LiAl (space group Fd-3m), antisite disorder, long-range order parameter 0.00, where 1 is ordered and 0 random / r²SCAN on PBEsol geometries (remark: a cell changed shape, which a film might not allow) / N(EF): 0.29 states/(eV atom) / ΔE per atom with respect to the ideal crystal: 0.103 eV per atom
elemental silver (Ag) (space group Fm-3m), isolated [111] nanowire with a diameter of 1.31 nm, made, 55 atoms per unit cell / PBEsol on rescaled r²SCAN geometries / N(EF): 0.324 states/(eV atom)
ditungsten nitride (W2N) (space group I4_1/amd), randomly distributed substitutional H on N sites, c = 3.1/100 per lattice site, or 9% relative to N sites only / r²SCAN on PBEsol geometries / N(EF): 0.48 states/(eV atom)
ruthenium metal (Ru) (space group P6_3/mmc), randomly distributed N interstitials, concentration of 3.1 per 100 host sites / r²SCAN on PBEsol geometries / N(EF): 0.79 states/(eV atom)
molybdenum monophosphide (MoP) (space group P-6m2), self-supporting film (orientation (0001), thickness 3.02 nm), 19-layer slab, Mo-terminated on both sides / RPBE on rescaled r²SCAN geometries / N(EF): 0.568 states/(eV atom)
Al (space group Fm-3m), free-standing 1.15 nm thick (111) film, 5 atomic layers, with 7.3 Cl atoms/nm² adsorbed in an ordered layer on the top face / RPBE on rescaled r²SCAN geometries / density of states at the Fermi energy per conductor atom: 0.406 states/(eV atom)
rhodium aluminide (RhAl) (space group Pm-3m), isolated [111] nanowire with a diameter of 0.57 nm, made, 10 atoms per unit cell, composition Al5Rh5 / PBEsol on rescaled r²SCAN geometries / Fermi-level density of states D(EF) after broadening (EF lying in the energy gap): 0.442 states/(eV atom)
platinum monosilicide (PtSi) (space group Pnma), isolated [100] nanowire with a diameter of 0.74 nm, made, 16 atoms per unit cell, composition Pt8Si8 / RPBE on rescaled r²SCAN geometries (remark: partly reconstructed from the ideal cut) / Fermi-level density of states D(EF) after broadening (EF lying in the energy gap): 0.330 states/(eV atom)
lutetium monosilicide (LuSi) (space group Cmcm), random distribution of silicon vacancies, c = 6.2/100 per lattice site, or 12% relative to Si sites only / r²SCAN on PBEsol geometries / N(EF): 0.53 states/(eV atom)
moly disilicide (MoSi2) (space group I4/mmm), self-supporting film (orientation (110), thickness 1.13 nm), slab of 5 atomic layers, ordered H adlayer (5.6 atoms/nm²) on the top surface / RPBE on rescaled r²SCAN geometries / density of states at the Fermi energy per conductor atom: 0.309 states/(eV atom)
metallic rhodium (Rh) (space group Fm-3m), self-supporting film (orientation (111), thickness 1.1 nm), 5 monolayers / PBEsol + non-self-consistent spin-orbit coupling on rescaled r²SCAN geometries (remark: functionals differ widely on its moments) / N(EF): 1.57 states/(eV atom)
trimolybdenum silicide (Mo3Si) (space group Pm-3n), random distribution of molybdenum vacancies, c = 12.0/100 per lattice site, or 16% relative to Mo sites only / DFT-PBEsol / N(EF): 0.62 states/(eV atom)
CoSi (space group P213), free-standing 0.42 nm diameter [110] nanowire, 8 atoms per repeat, as Co4Si4 / RPBE on rescaled r²SCAN geometries (remark: partly reconstructed from the ideal cut; another spin state competes) / Fermi-level density of states D(EF) after broadening (EF lying in the energy gap): 0.267 states/(eV atom)
tantalum heminitride (Ta2N) (space group P-3m1), randomly distributed substitutional Si on Ta sites, c = 12.1/100 per lattice site, or 18% relative to Ta sites only / r²SCAN on PBEsol geometries (remark: the lattice partly rebuilt itself on relaxing; a cell changed shape, which a film might not allow) / N(EF): 0.37 states/(eV atom)
copper dialuminide (CuAl2) (space group I4/mcm), self-supporting film (orientation (110), thickness 1.84 nm), 17 atomic planes, both surfaces truncated at the Al plane 1.35 Å above the next Al plane / DFT-r2SCAN / N(EF): 0.327 states/(eV atom)
nickel monoaluminide (NiAl) (space group Pm-3m), self-supporting film (orientation (110), thickness 0.61 nm), slab of 3 atomic layers, ordered H adlayer (8.6 atoms/nm²) on the top surface / PBEsol on rescaled r²SCAN geometries / density of states at the Fermi energy per conductor atom: 0.569 states/(eV atom)
cobalt disilicide (CoSi2) (space group Fm-3m), randomly distributed substitutional Ge on Si sites, c = 5.8/100 per lattice site, or 9% relative to Si sites only / DFT-PBEsol / N(EF): 0.33 states/(eV atom)
CoAl (space group Pm-3m), free-standing 0.84 nm diameter [111] nanowire, 24 atoms per repeat, as Al12Co12 / r²SCAN on rescaled PBEsol geometries / N(EF): 0.369 states/(eV atom)
Al3Sc (space group Pm-3m), free-standing 2.16 nm diameter [100] nanowire, 88 atoms per repeat, as Al66Sc22 / PBEsol on rescaled r²SCAN geometries / N(EF): 0.384 states/(eV atom)
NbAs (space group I41md), free-standing 1.18 nm thick (001) film, 8 atomic layers, unlike faces with the top one Nb-terminated, with 8.3 H atoms/nm² adsorbed in an ordered layer on the top face / PBEsol on rescaled r²SCAN geometries (remark: functionals differ widely on its moments) / density of states at the Fermi energy per conductor atom: 0.615 states/(eV atom)
TaN (space group P-6m2), free-standing 0.44 nm diameter [0001] nanowire, 4 atoms per repeat, as Ta2N2 / PBEsol on rescaled r²SCAN geometries / N(EF): 0.735 states/(eV atom)
niobium trialuminide (Al3Nb) (space group I4/mmm), randomly distributed substitutional Al on Nb sites, D0₂₂ structure, 6.2 defects per 100 lattice sites, i.e. 25% of the Nb sublattice / DFT-PBEsol / N(EF): 0.29 states/(eV atom)
ruthenium monoaluminide (RuAl) (space group Pm-3m), self-supporting film (orientation (110), thickness 1.9 nm), slab of 9 atomic layers, ordered N adlayer (7.9 atoms/nm²) on the top surface / DFT-r2SCAN / density of states at the Fermi energy per conductor atom: 0.864 states/(eV atom)
tungsten silicide (WSi2) (space group I4/mmm), isolated [100] nanowire with a diameter of 0.8 nm, made, 12 atoms per unit cell, composition W4Si8 / PBEsol + non-self-consistent spin-orbit coupling on rescaled r²SCAN geometries / N(EF): 0.676 states/(eV atom)
titanium monosilicide (TiSi) (space group Pnma), self-supporting film (orientation (010), thickness 0.18 nm), 1-atom-thick layer / RPBE on rescaled r²SCAN geometries (remark: partly reconstructed from the ideal cut; functionals differ widely on its moments) / Fermi-level density of states D(EF) after broadening (EF lying in the energy gap): 0.0816 states/(eV atom)
zirconium mononitride (ZrN) (space group Fm-3m), randomly distributed substitutional Cl on N sites, c = 2.9/100 per lattice site, or 6% relative to N sites only / LDA on PBEsol geometries / N(EF): 0.34 states/(eV atom)
nickel monosilicide (NiSi) (space group Pnma), randomly distributed C interstitials, c = 12.0/100 per lattice site, initialized at the position found in a DFT site search / DFT-PBEsol (remark: the interstitials may not be on their most stable site; a cell changed shape, which a film might not allow; not fully relaxed) / N(EF): 0.34 states/(eV atom)
Os (space group P63/mmc), free-standing 0.48 nm diameter [10-10] nanowire, 6 atoms per repeat / PBEsol on rescaled r²SCAN geometries / N(EF): 1.93 states/(eV atom)
tungsten monocarbide (WC) (space group P-6m2), self-supporting film (orientation (0001), thickness 0.99 nm), 7-layer slab, W-terminated on both sides / RPBE on rescaled r²SCAN geometries / N(EF): 0.233 states/(eV atom)
molybdenum (Mo) (space group Im-3m), self-supporting film (orientation (111), thickness 0.73 nm), slab of 8 atomic layers, ordered H adlayer (5.8 atoms/nm²) on the top surface / DFT-r2SCAN / density of states at the Fermi energy per conductor atom: 0.751 states/(eV atom)
iridium monosilicide (IrSi) (space group Pnma), isolated [100] nanowire with a diameter of 0.44 nm, made, 6 atoms per unit cell, composition Ir3Si3 / RPBE on rescaled r²SCAN geometries (remark: partly reconstructed from the ideal cut) / Fermi-level density of states D(EF) after broadening (EF lying in the energy gap): 0.215 states/(eV atom)
dimolybdenum nitride (Mo2N) (space group I4_1/amd), randomly distributed substitutional Cl on N sites, c = 6.2/100 per lattice site, or 19% relative to N sites only / r²SCAN on PBEsol geometries (remark: the perfect host distorts too; even the perfect host changes shape in PBEsol, so it may not keep this structure; a cell changed shape, which a film might not allow; not fully relaxed) / N(EF): 0.57 states/(eV atom)